Computed values

- Cu(111) (clean surface), Cl atom (in CH3Cl2Si; bonded to Si, and to Cu of the surface) of reacted SiMeCl3 (split into CH3Cl2Si (on Cu) and Cl (on Cu)), surface concentration Γ = 1.14 nm⁻²: r2SCAN ΔSCF on r2SCAN+rVV10 geometries (remark: not checked against measurements; other products may be lower) core-level Cl 2p3/2 binding-energy shift (relative to Cl bonded to Si in gaseous SiMeCl3, after adding the adsorbate-free surface's work function) -2.44 eV, initial-state part of the Cl 2p3/2 shift (relative to Cl bonded to Si in gaseous SiMeCl3, after adding the adsorbate-free surface's work function) 0.30 eV, final-state (screening) part of the Cl 2p3/2 shift (relative to Cl bonded to Si in gaseous SiMeCl3, after adding the adsorbate-free surface's work function) -2.74 eV
- gaseous BOCl2, name: dichlorooxoboron: ωB97X-D3(BJ) B–O separation 1.338 Å, B(center)–Cl(ligand) distance 1.745 Å, angle between two B–Cl bonds 124 degrees, Cl-B-O bond angle 118 degrees
- the reaction TiBr4* + H* → TiBr3* + HBr* on Si-terminated C49-TiSi2(021) (axes a < c < b): harmonic transition-state theory on optB88-vdW//rev-vdW-DF2 (remark: the same calculation in rev-vdW-DF2 missed its lab check on barriers; the surface itself rearranges; probably too high; only an estimate, as no saddle converged) log10 of the reverse rate constant in s⁻¹ at 300 °C, per site at unit coverages 10.6
- monoclinic Ga2O3, N atom occupying an O lattice site, O site surrounded by 3 Ga atoms averaging 1.87 Å away, m_tot(q = 0) = 1 μB, m_tot(q = -1) = 0 μB, q = -1 not in its ground-state configuration: HSE06 (remark: such barriers missed their lab check, and real ones can be far lower) classical barrier for electron capture at charge state 0 (configuration-coordinate diagram) 0.00 eV, ΔEb for e⁻ capture (Marcus), initial charge state 0 0.00 eV
- hexagonal LaAlO3 with 4H stacking, fully relaxed, space group P-62c: r2SCAN+rVV10 (remark: not checked against measurements; the 4H hexagonal cell's phonons weren't tested) length of the shortest cell axis 5.373 Å, middle value of the three lattice constants 5.373 Å, largest lattice constant 8.891 Å, V/f.u. 55.58 Å^3, largest deviation of an atom from its ideal position 0.22 Å
- NiSi2 (Fm-3m), C on Si's site: r²SCAN (remark: the real crystal may never be dilute in its defects) ΔV_rel, 192-site supercell -7.9 Å^3, separation between the defect atom and its nearest Ni neighbour 2.32 Å, Bader charge of the C defect atom -0.69 e
- a single Co adatom on Ru(0001), with a full layer of H in fcc hollows, including any reaction with the surface: r2SCAN+rVV10 (remark: this method missed its lab check; it reacts with the surface, and a lower structure may well be missing) energy required to remove the adatom from the surface to vacuum as a free atom 3.16 eV
- Ti-alloyed polar Pca2₁ ZrO2 with Ti on 6.25% of cation sites, (001) epitaxial film, -2% biaxial strain, alloy modeled by one Zr30Ti2O64 SQS: LDA (remark: not checked against measurements) one third of the trace of the static dielectric tensor at fixed strain 24.6, out-of-plane static relative permittivity of the film, strain-clamped 26.2, one third of the trace of the optical dielectric tensor 5.65, low-frequency dielectric constant along [100], the long axis, at constant strain 21.2, constant-strain static dielectric constant, b-axis component 26.3, εc at fixed strain (static, polar axis) 26.2
- polar orthorhombic Hf0.5Zr0.5O2 (space group Pca2_1) with 6.25% of the cations replaced by Al and 6.25% by Ta, (001) epitaxial film, -2% biaxial strain, alloy modeled by one Hf14Zr14Al2Ta2O64 SQS: r²SCAN (remark: not checked against measurements) a-axis length 5.168 Å, unit-cell parameter b 4.910 Å, cell length c 5.117 Å
- conversion of H2O and Ga(OH)2(NH2)(H2O) to NH3 and Ga(OH)3(H2O) in an aqueous medium, non-ionized species at 1 mol·L⁻¹ in pure water, solvent not modeled explicitly: r2SCAN-D4/SMD//B3LYP-D4 (remark: checked against only a few measurements) ΔG at 25 °C 40.7 kJ mol⁻¹
- gaseous HfCpMe3, name: (cyclopentadienyl)trimethylhafnium: ωB97M-V without VV10//ωB97X-D3(BJ) electric dipole moment 1.61 D
- bare (100) face of TiN, surface Ti atom (bonded to 5 N, and to F of the adsorbate; 0.1 Å above the adsorbate-free surface's top heavy atom) beside reacted hexafluorobutadiene (split into C4F5 (on Ti) and F (on Ti)), surface concentration Γ = 0.86 nm⁻²: PBEsol ΔSCF on r2SCAN+rVV10 geometries (remark: its lab check passed, but had no case like this; its calibration, in a metal, may not carry over; other products may be lower) Ti 2p3/2 core-level binding energy (CLBE, Fermi-level reference, aligned to one measured peak) 455.56 eV